Simulation summary

According to DFT-LDA, Sn₂MnZr₆ (space group No. 189) (at 6 GPa) has an average DOS within approximately ±0.2 eV of the Fermi level of 1.082 states/eV per atom.

According to vdW-DF-cx, Ta2B (space group I4/mcm) (+3% uniaxial strain along [100]) has an average DOS within approximately ±0.2 eV of the Fermi level of 0.480 states/eV per atom.

According to r²SCAN, TaZr₄N₄ (space group No. 87) (+3% biaxial strain in the (001) plane, other dimensions held) has an average DOS within approximately ±0.2 eV of the Fermi level of 0.332 states/eV per atom, a strain energy of 41.90 meV atom⁻¹ and an average in-plane stress (tensile positive) of 16.06 GPa.

According to WC, Nb5Cd2 (space group I4/mmm) has an average DOS within approximately ±0.2 eV of the Fermi level of 0.853 states/eV per atom.

At the WC level, Al₂GaInSb₄ (space group No. 16) shows an average DOS within approximately ±0.2 eV of the Fermi level of 0.383 states/eV per atom.

According to GFN1-xTB (tight binding), 2H-niobium disulfide (space group No. 194) (-2% uniaxial strain along [11-20]) (remark: doubtful: this method may have relaxed the cell to another structure than the given one) has an average DOS within approximately ±0.2 eV of the Fermi level of 1.344 states/eV per atom, a strain energy of 0.327 meV atom⁻¹ and a tension-positive uniaxial stress of -1.688 GPa.

At the HSE level, Zn₂PdY₃ (space group No. 123) shows an average DOS within approximately ±0.2 eV of the Fermi level of 0.490 states/eV per atom.

At the r²SCAN level, Co₂Ta₂Hf₃ (space group No. 12) (at 4 GPa) shows an average DOS within approximately ±0.2 eV of the Fermi level of 0.742 states/eV per atom.

At the MS1 level, Ga₄BN₄As (space group No. 160) (at 2 GPa) shows an average DOS within approximately ±0.2 eV of the Fermi level of 0.116 states/eV per atom.

At the r²SCAN level, TaTiCo6 (space group I4mm) (remark: doubtful) shows an average DOS within approximately ±0.2 eV of the Fermi level of 0.565 states/eV per atom, a spin polarization ratio near the Fermi energy of -56.85 % and a maximum atom-resolved spin moment of 1.635 Bohr magnetons.

According to r²SCAN, YCa₃ (space group No. 65) has an average DOS within approximately ±0.2 eV of the Fermi level of 1.677 states/eV per atom and an average v_F of 1.891 10⁵ m/s.

At the GGA-PBEsol level, PtPu (space group No. 63) shows an average DOS within approximately ±0.2 eV of the Fermi level of 3.707 states/eV per atom, an average v_F of 0.974 10⁵ m/s, a spin polarization ratio near the Fermi energy of 87.36 % and a maximum atom-resolved spin moment of 4.809 Bohr magnetons.

According to PBEsol+SOC, FeMo (space group Pm-3m) has an average DOS within approximately ±0.2 eV of the Fermi level of 1.044 states/eV per atom, a maximum atom-resolved spin moment of 1.767 Bohr magnetons and a largest magnitude of the atomic orbital moment μ_L of 0.049 Bohr magnetons.

At the optPBE-vdW level, LiAu₉ (space group No. 47) shows an average DOS within approximately ±0.2 eV of the Fermi level of 0.285 states/eV per atom.

According to LDA+U, distrontium cuprate (space group No. 71) has an average DOS within approximately ±0.2 eV of the Fermi level of 0.120 states/eV per atom.

At the r2SCAN+rVV10 level, Cr₂Ti₃ (space group No. 166) (on the lattice of Ti3Mo2) shows an average DOS within approximately ±0.2 eV of the Fermi level of 0.785 states/eV per atom.

According to HSE, SnPtTi (space group No. 194) has an average DOS within approximately ±0.2 eV of the Fermi level of 0.550 states/eV per atom.

According to r²SCAN, Zr4WN5 (space group R-3m) has an average DOS within approximately ±0.2 eV of the Fermi level of 0.392 states/eV per atom.

At the revTPSS level, In₄GaAsSb₄ (space group No. 160) shows an average DOS within approximately ±0.2 eV of the Fermi level of 0.070 states/eV per atom.

According to r2SCAN+rVV10, CuTl₅O₂Te (space group No. 123) has an average DOS within approximately ±0.2 eV of the Fermi level of 0.308 states/eV per atom.

According to MS2, GaMo₂C (space group No. 160) has an average DOS within approximately ±0.2 eV of the Fermi level of 0.518 states/eV per atom and an average v_F of 4.595 10⁵ m/s.

According to AM05, W5V3 (space group Cmmm) (remark: doubtful) has an average DOS within approximately ±0.2 eV of the Fermi level of 0.599 states/eV per atom.

According to GGA-PBEsol, Ni₅Pt₂Co (space group No. 139) (-0.75% uniaxial strain along [001]) has an average DOS within approximately ±0.2 eV of the Fermi level of 1.377 states/eV per atom, a spin polarization ratio near the Fermi energy of -67.03 %, a maximum atom-resolved spin moment of 1.863 Bohr magnetons, a strain energy of 0.244 meV atom⁻¹ and a tension-positive uniaxial stress of -1.001 GPa.

According to GGA-PBEsol, C15 TiCo2 (space group Fd-3m) has an average DOS within approximately ±0.2 eV of the Fermi level of 1.377 states/eV per atom.

At the OFR2 level, AgNiCo₃Nb (space group No. 160) shows an average DOS within approximately ±0.2 eV of the Fermi level of 0.911 states/eV per atom, a spin polarization ratio near the Fermi energy of -38.76 % and a maximum atom-resolved spin moment of 1.212 Bohr magnetons.

At the GGA-PBEsol level, SiC (space group P21/m) (at 2.5 GPa) shows an average DOS within approximately ±0.2 eV of the Fermi level of 0.143 states/eV per atom.

According to WC, Au₃Pt₂Y₃ (space group No. 189) has an average DOS within approximately ±0.2 eV of the Fermi level of 0.646 states/eV per atom.

At the r2SCAN-L level, Al₄Ir₂Fe (space group No. 139) shows an average DOS within approximately ±0.2 eV of the Fermi level of 0.273 states/eV per atom.

At the BEEF-vdW level, TiNbMo5 (space group Fmm2) shows an average DOS within approximately ±0.2 eV of the Fermi level of 0.825 states/eV per atom.

According to r2SCAN+rVV10, NiPd2Sn4 (space group Cm) (-4.5% biaxial strain in the (010) plane) has an average DOS within approximately ±0.2 eV of the Fermi level of 0.369 states/eV per atom.

At the r2SCAN+rVV10 level, AlTaHf₅C₃ (space group No. 156) shows an average DOS within approximately ±0.2 eV of the Fermi level of 0.502 states/eV per atom.

At the WC level, ScHfIn (space group P4/nmm) shows an average DOS within approximately ±0.2 eV of the Fermi level of 0.890 states/eV per atom.